With HSE06 hybrid DFT, we obtain for corundum-type V2O3 (R-3c) (+2% uniaxial strain along [11-20]) a magnetic moment of 0.80 μB per atom.
With MACE-MPA-0 (machine-learned potential), we obtain for Ni3Pd2Rh3Fe8 (Amm2) a volume of 13.0 Å³ per atom.
With MACE-MPA-0 (machine-learned potential), we obtain for RuCaN3 (Cmcm) a formation energy of -0.23 eV per atom.
Calculations on InCu3AuNi (P3m1) with HSEsol yield a calculated band gap of 0.00 eV.